Ta2NbRe4 [C2/m] by PBEsol => bulk modulus K 304 GPa
K2NaYCl6 [R-3], (0001) plane strained biaxially by -1.5% by LDA => theoretical bandgap 5.2 eV
WGeO4 [Pnna], +1% biaxial strain in the (001) plane by HSE06 => theoretical direct gap E_g,dir 2.091 eV
PtFePdNi [P2/m] by PBEsol => Poisson's ratio (Hill) 0.315, speed of sound (longitudinal, polycrystalline) 5.159 km s⁻¹, S-wave velocity of the polycrystalline material 2.680 km s⁻¹, elastic-constant Debye temperature T_D 378.3 K
V2TaC2 [C2/c], using the Zr2TaC2 cell parameters by PET-OMat-S (machine-learned potential) => Hill shear modulus 59.27 GPa, isotropic Young's modulus in the Voigt–Reuss–Hill (VRH) scheme 107.1 GPa, Poisson's ratio (Hill) -0.097, speed of sound (longitudinal, polycrystalline) 3.978 km s⁻¹, S-wave velocity of the polycrystalline material 2.934 km s⁻¹, elastic-constant Debye temperature T_D 383.2 K
YMnFeSi2 [C2] by PET-OMat-S (machine-learned potential) => Hill shear modulus 66.90 GPa, isotropic Young's modulus in the Voigt–Reuss–Hill (VRH) scheme 171.2 GPa, Γ-point frequency of the computational cell's topmost phonon branch 410.9 1/cm, ΔE relative to the I-4m2 configuration 4.884 meV per atom, Poisson's ratio (Hill) 0.280, speed of sound (longitudinal, polycrystalline) 6.276 km s⁻¹
ordered In0.75Ga0.25Sb [R-3m] by MACE-MPA-0 (machine-learned potential) => bulk modulus K 47 GPa
Sc2In2AlN5 [R3m], R3m-type order, 12% pairs of dissimilar atoms by MACE-MPA-0 (machine-learned potential) => ΔE_f -0.9 eV atom⁻¹
In2Ga3As4Sb [R3m], using the In2Ga3P4Sb cell parameters by r2SCAN => average nearest-neighbor distance 2.452 Å, average As-site bond length (4 nearest neighbors) 2.494 Å
Rb2SnH5F [I4mm], [100] axis strained uniaxially by +0.75% by PBEsol => mean atomic volume 17 A^3/atom
RbRhS2 [R-3m] by LDA => ΔE_f -1.1 eV atom⁻¹
MnTe5F [P-1] by rev-vdW-DF2 => density of electronic states g(E) within roughly 0.2 eV on either side of the Fermi level 0.295 states/eV per atom, spin polarisation in the vicinity of the Fermi level 57.65 %, largest on-site spin moment 3.994 μ_B
scheelite strontium tungstate [I4_1/a], (110) plane strained biaxially by -1.2% by HSE06 => theoretical direct gap E_g,dir 6.043 eV, energy difference ΔE with respect to the unstrained lattice 2.058 meV per atom, mean in-plane stress (negative in compression) -1.535 GPa
Pb3Hg3S2Se4 [Cm] by r2SCANh => theoretical direct gap E_g,dir 1.298 eV
Hf4IrZn3 [Pmmm] by PBEsol => bulk modulus K 143 GPa
CeSF (cerium fluorosulfide) [P6_3/mmc] by r2SCAN => magnetization M 0.3 Bohr magnetons per atom
C49 hafnium digermanide by r2SCAN => density of electronic states g(E) within roughly 0.2 eV on either side of the Fermi level 0.280 states/eV per atom
TaRu5CoAl5 [I-4m2] by HSE06 => density of electronic states g(E) within roughly 0.4 eV on either side of the Fermi level 0.320 states/eV per atom
ScTaBi [I4/mmm] by optPBE-vdW => mean atomic volume 23 A^3/atom
Fe3CoPtNi7 [Pmmm], (001) plane strained biaxially by -0.5% by PBEsol+DMFT => highest long-lived on-site d-electron moment in the paramagnetic (PM) phase 2.544 μ_B, largest instantaneous d-shell magnetic moment 2.761 μ_B
MnPdO4 [C2/m] by r2SCAN+D3(BJ) => ΔE_f -1.2 eV atom⁻¹
Sc2Ge2O7 (scandium pyrogermanate) [C2/m], pressure: 9 GPa by MACE-MPA-0+D3(BJ) (machine-learned potential) => Hill shear modulus 50.98 GPa, isotropic Young's modulus in the Voigt–Reuss–Hill (VRH) scheme 139.5 GPa, Poisson's ratio (Hill) 0.368, speed of sound (longitudinal, polycrystalline) 7.460 km s⁻¹, S-wave velocity of the polycrystalline material 3.410 km s⁻¹, elastic-constant Debye temperature T_D 500.4 K
MgPbHg2Te4 [I-42m] by B3LYP => mean atomic volume 40 A^3/atom
Au4Cu3Zn [I4/mmm] by r2SCAN => density of electronic states g(E) within roughly 0.2 eV on either side of the Fermi level 0.287 states/eV per atom